Computed values

SrP6 (strontium phosphide) (Fddd)
functional: SCAN+rVV10
cell volume per atom: 21.3 Å3/atom

MgVSe2 (magnesium vanadium selenide) (C2/m)
functional: DFT (PBEsol)
magnetic moment: 0.00 μ_B/atom

CaSc2O4 (calcium scandium oxide) (Pnma), +1.5% axial strain in the [010] direction
functional: r2SCAN meta-GGA
distance from Ca to its farthest first-shell neighbor: 2.648 angstrom
strain averaged over the two transverse directions: -0.369 %

HfRuCl6 (hafnium ruthenium chloride) (P-31m)
functional: DFT-LDA
cell volume per atom: 22.6 Å3/atom

Y2Au3Si (Pmm2)
functional: TPSS
remark: doubtful: it includes the strain energy of another functional's geometry
E_form: -0.79 eV atom⁻¹

Ba2UMnS6 (Fm-3m)
functional: LDA+U
magnetic moment: 0.50 μ_B/atom

Al1 Cu2 Ga1 Se2 Te2 (C2)
functional: HSE06 hybrid DFT
calculated Eg^dir: 1.506 eV

PbHfN2 (P4/nmm)
functional: DFT-LDA
remark: doubtful: it includes the strain energy of another functional's geometry
E_form: -1.03 eV atom⁻¹

Sc3Ga2Al3P8 (scandium gallium aluminum phosphide) (Cmm2), under biaxial strain of -0.8% in the (001) plane
functional: TPSS
electron band mass: 0.36 mₑ

WAs2 (C2/m), -1.2% biaxial strain in the (100) plane
functional: DFT-LDA
cell volume per atom: 16.1 Å3/atom

Rh-Ni-Pd compound Rh4Ni2Pd3 (Immm)
functional: DFT (PBEsol)
cell volume per atom: 13.3 Å3/atom

Ag-Cd compound Ag7Cd (Fm-3m), in the Ag7In lattice
functional: r2SCAN meta-GGA
average nearest-neighbor distance ⟨dNN⟩: 2.930 angstrom
mean bond length between the Cd site and its 12 nearest neighbours: 2.930 angstrom

CoCu2Al3 (P-3m1)
functional: r2SCAN meta-GGA
cell volume per atom: 12.3 Å3/atom

Co-Ni-Sn compound Co3Ni5Sn4 (P3m1)
functional: SevenNet-l3i5 (machine-learned potential)
E_form: -0.06 eV atom⁻¹

URhGa5 (P4/mmm), +2.4% uniaxial strain along [100]
functional: MACE-MPA-0 (machine-learned potential)
remark: without LO-TO splitting
highest optical phonon frequency at Γ: 245 cm^-1

Gd-Pt-Hg-Ga compound Gd4PtHg2Ga (Pmmm), -0.75% axial strain in the [010] direction
functional: DFT (PBEsol)
DOS within ~0.2 eV of EF: 0.850 states/eV per atom
spin polarization P close to the Fermi level: 1.02 %
maximum local spin moment: 7.021 Bohr magnetons
E(ε) − E(0): 0.130 meV/atom
stress along the uniaxial loading direction (positive for tension): -0.346 GPa